Computed values

TiN(111), with a full layer of O in the places of the next N, and H on one O in three versus amorphous SiO2 with 4.1 OH per nm², initial uptake of HfCl4 after the inhibitor acetic acid (100 Pa; a full layer wherever it stays), precursor at 10 Pa / transition-state theory on r2SCAN+rVV10 (no better than guessing on published processes) (remark: this method missed its lab check on sticking probabilities; first steps on ideal surfaces, not a film's selectivity; one patch of a glass that a learned potential made; the limits are for a further step that takes 1 s or no time; the slab has a lower form; this approach missed its lab check on selectivity; uptake on SiO2 may be too low; uptake on oxidised TiN is rough) / log₁₀ of uptake rate on oxidized TiN over SiO2 (lower limit, 150 °C) 0.0 / log10(r_ox-TiN/r_SiO2) upper bound (150 °C) 2.5